First-principles data

r2SCAN+rVV10 with HSE06 band edges run on Sr₂ZnP₂ in #72, La_Sr defect, optimal growth conditions for forming the defect finished: defect formation energy with EF halfway between the VBM and CBM = 0.38 eV
r2SCAN+rVV10 run on KNH₂(110) slab in #11, outermost layer H, subsurface H and KN, from the bulk band edges finished: E_vac − E_CBM = 0.37 eV
r²SCAN run on Cr₃Al(111) slab in #223, outermost layer half a plane of Cr, subsurface Al finished: outward displacement of the outermost Cr atoms relative to the slab centre = -0.12 Å
r2SCAN+rVV10 with HSE06 band edges run on BaSe₃ in #113, P_Se defect, 2c position, (x, y, z) = (0, 0.5, 0.17) finished: (+1/0) defect level above the top of the valence band = 0.23 eV, (+1/0) defect level below the bottom of the conduction band = 1.69 eV, (0/-1) defect level above the top of the valence band = 0.92 eV, (0/-1) defect level below the bottom of the conduction band = 0.99 eV
r2SCAN with HSE06 band edges run on α-cristobalite GeO2 in P41212, F on O's site, in the growth that favours it most finished: defect formation energy with EF halfway between the VBM and CBM = 0.33 eV
r2SCAN with HSE06 band edges run on K₂Ca₆Si₄O₁₅ in #13, Er_Ca defect, on the 4g position, fractional coordinates 0.49, 0.23, 0.42 finished: unpaired electron count excluding 4f shells at charge +1 = 0.00, unpaired electron count excluding 4f shells at charge 0 = 1, unpaired electron count excluding 4f shells at charge -1 = 0.00
r²SCAN run on CaPtGe₂(001) slab in #63, outermost layer CaGe₂, subsurface Ge and, on the other side, outermost layer Ge, subsurface CaPt₂ finished: average surface energy = 1.18 J m⁻², isotropic part of the mean tensile surface stress = 0.9 N/m
r2SCAN+rVV10 with HSE06 band edges run on Cu₂MgSiTe₄ in #121, Li_Mg defect finished: (0/-1) defect level above the top of the valence band = 0.07 eV, (0/-1) defect level below the bottom of the conduction band = 1.49 eV